Calculated properties

β-silicon nitride (No. 176), carbon-phosphorus pair (C_Si–P_Si), charge -3 | DFT (r2SCAN) | Bader charge of Si (one atom 3.9 Å from the defect's centre) 3.07 e | Bader charge of N (one atom 4.0 Å from the defect's centre) -2.23 e | Bader charge of Si (one atom 4.8 Å from the defect's centre) 3.07 e | Bader charge of Si (one atom 5.0 Å from the defect's centre) 3.08 e
(101)-oriented α-cristobalite SiO2 with a single-silanol surface concentration of 4.9 × 10¹⁴ cm⁻², Si atom (in C2H6O2Si; bonded to 2 O, and to O of the surface) of the adsorbed product of the step O-Si(nPr)(OMe)2* + H → O-Si(OMe)2* + C3H8 (earlier: Si(nPr)(OMe)3 binds at O-H and loses OMe as MeOH), coverage 0.61 per nm² | r2SCAN on r2SCAN+rVV10 geometries (remark: the product may have lower forms) | Bader charge of Si (ground state) 2.42 e | Bader charge of Si (with the core hole, counting its charge) 2.64 e | local spin moment of Si (ground state) 0.28 μB | local spin moment of Si (with the core hole) 0.29 μB | adsorbate's gain of Bader electrons with the core hole (which overstates the charge transfer) 0.29